First-principles data

Within RPBE, the (001) surface of Pd6AgHg5 (P2/m) (remark: on (001), next to Pd) is found to have an activation barrier E$_{a}$ for dissociating gaseous H$_{2}$S on the surface, calculated with the RPBE functional of 0.32 eV, a RPBE energy barrier for H$_{2}$S dissociation from the molecularly adsorbed state of 0.43 eV, a H$_{2}$S dissociation TS energy (RPBE) of 0.321 eV and a final-state energy E$_{FS}$ for H$_{2}$S dissociation (adjacent fragments, RPBE) of -0.05 eV.